Simulation summary

compound  symmetry  case  functional  remark  result
gaseous Ni(MeCp)H  -  name: hydrido(methylcyclopentadienyl)nickel  ωB97M-V without VV10//ωB97X-D3(BJ)  not checked against measurements  isotropic static electronic polarizability 13.9 Å³
zinc-blende Si0.5Ge0.5  F-43m, no. 216  C-vacancy pair (C_Si–v_Si), an ordered alloy, charge +1, spin 1/2, about Cs symmetry, nucleus: Si with 4 Ge at 2.40 to 2.42 Å, 6.33 Å from the atom with the most spin  HSE06 hybrid DFT  sensitive to the k-mesh; the isotropic part lacks core polarization  smallest-magnitude principal value of the ²⁹Si hyperfine tensor -0.34 MHz; median-magnitude eigenvalue of A(²⁹Si) -1.75 MHz; ²⁹Si principal hyperfine coupling constant of largest magnitude -13.3 MHz
AlCl3/m-HfO2(-111) (clean surface)  -  molecularly adsorbed at 0.76 per nm²  r2SCAN+rVV10  -  Bader charge on the adsorbate (net, positive for electron loss) 0.07 e; adsorption-induced vacuum level shift 0.70 eV
RuCp2 adsorbed on Al-terminated RuAl(100) precovered with 5.0 C2H5 per nm²  -  1.61 nm² cell  optB88-vdW//rev-vdW-DF2  the same calculation in rev-vdW-DF2 missed its lab check on clean surfaces  adsorption energy (negative values indicate binding) -0.65 eV; shift in adsorption energy vs. the clean surface (positive if weaker) 0.00 eV
amorphous phase of In-Ga-Zn-O with 3:2:1 cation stoichiometry  -  O atom (bonded to 2 In, 1 Ga and 1 Zn at 1.86 to 2.44 Å), no defects, quench #2  LAK on r2SCAN geometries  such values missed their lab check; a learned potential made the glass  ¹⁷O QCC (C_Q) -3.46 MHz
4H-SiC  P63mc, no. 186  Cl-O pair (Cl_C–O_i), ground-state structure at each charge state q  r2SCAN meta-GGA  not checked against measurements  lowest principal value of the force dipole tensor at defect charge q = 0 (positive when it dilates the crystal) 22.2 eV; intermediate eigenvalue of the elastic dipole tensor in charge state 0 (positive for lattice expansion) 27.1 eV; highest principal component of the elastic dipole tensor, P_max (charge state 0, positive for expansion of the host) 32.2 eV
fcc-Ir(111)/melt-quenched-TaN/fcc-Ir(111) stack with a barrier of about 15 Å  -  most stable of 3 small samples, bottom-up order, parallel close-packed rows, the two leads twinned  RPBE  the same calculation in r2SCAN missed its lab check; a learned potential made the glass  rigid work of separation at the weakest rigid cut 3.07 J/m^2; relaxed W_sep at the weakest rigid cut 2.90 J/m^2; rigid W_sep at the lower Ir/TaN interface 5.90 J/m^2; rigid work of adhesion of the TaN/top Ir interface 5.62 J/m^2
lone Co atom on a substrate-free pristine GaS single layer  -  adsorption site, 64-atom periodic sheet  HSE06+rVV10 on r2SCAN+rVV10 geometries  -  ε_HOMO relative to E_vac on the atom's side -6.14 eV; LUMO energy relative to the vacuum level on the atom's side -3.97 eV
O diffusion toward the bulk at the Ta(110) surface  -  1.6 oxygen atoms nm⁻², surface to subsurface (depth ≤ 2.15 Å), most stable site in each region  RPBE + harmonic transition-state theory on rescaled rev-vdW-DF2 geometries and vibrations  -  decadic logarithm of the 200 °C rate coefficient in s⁻¹ -10.3; decadic logarithm of the 300 °C rate coefficient in s⁻¹ -6.2; decadic logarithm of the 400 °C rate coefficient in s⁻¹ -3.4
(0001) face of bare ruthenium  -  ordered monolayer of the alkyne C20H38 (R-C≡CH → RCC* + ½ H2, R = octadecyl), molecular coverage 5.29 nm⁻², 1 per periodic cell  optB88-vdW on rev-vdW-DF2 geometries  this kind of calculation missed its lab check; such changes were mostly too negative; noisy by about 0.05 eV  coating-induced work function change -1.45 eV
aluminum interstitial in amorphous Sc2O3  -  q = +3, EF = Eg/2 above the VBM, average of the lowest-energy sites of all cells  PBEsol on r2SCAN geometries  not checked against measurements; a learned potential made the glass; the glass settled further in some cells  solution energy relative to bulk Al -4.03 eV; solution energy relative to a free Al atom -7.84 eV
wurtzite ZnO  P63mc  As on O's site, in its lowest form at each charge  HSE06 hybrid DFT  it may have changed its form; not checked against measurements  CTL (+1/0) referenced to the valence band edge, -2% in-plane biaxial strain on (001) 1.371 eV
amorphous phase of In-Ga-Zn-O with 1:1:4 cation stoichiometry  -  Zn atom (neighbours O at 1.88, 1.91 and 1.93 Å; nearest metal Zn at 2.87 Å; 2.27 Å from the defect) at an O vacancy (charge +1; the missing O was bonded to 4 Zn; nearest metals Zn at 1.9 Å, Zn at 2.1 Å, Zn at 2.3 Å, Zn at 3.1 Å and In at 3.5 Å)  r2SCAN meta-GGA  not checked against measurements; a learned potential made the glass; the isotropic part lacks core polarization; this form is never the stable one in HSE06  isotropic part of the ⁶⁷Zn hyperfine interaction 8.7 MHz; smallest-magnitude principal component of the zinc-67 hyperfine interaction 3.9 MHz; intermediate-magnitude principal component of the zinc-67 hyperfine interaction 8.0 MHz; principal value of A(⁶⁷Zn) with the largest magnitude 14.2 MHz
clean TiN(100)  -  Ru atom (bonded to 4 O, and to N of the surface) of intact adsorbed RuO4, areal coverage of 0.86 per square nanometer  RPBE ΔSCF on r2SCAN+rVV10 geometries  not checked against measurements; partly dissociated, with a bond stretched by over 18%; less sure for a transition metal in a compound  Ru 3d5/2 chemical shift from ruthenium bonded to 4 O in the free RuO4 molecule, vacuum-referenced by adding the adsorbate-free surface's work function -11.85 eV
Ga–Te pair (neutral atoms, isolated)  -  lowest-energy state found, with respect to the isolated atoms  scalar-relativistic LDA  not checked against measurements  interaction energy at a separation of 0.8 Å 462.9 eV; interaction energy at a separation of 0.9 Å 280.5 eV; interaction energy at a separation of 1 Å 171.4 eV; interaction energy at a separation of 1.1 Å 106.7 eV; interaction energy at a separation of 1.2 Å 67.41 eV; interaction energy at a separation of 1.3 Å 42.82 eV
GaP  F-43m, no. 216  B on Ga's site at the antiphase boundary on (110), laterally displaced from the ideal structure, net charge 0 e (e > 0)  r2SCAN (VASP)  not checked against measurements; the reference site may not be converged  segregation energy at the site closest to the fault plane (negative = bound) -0.201 eV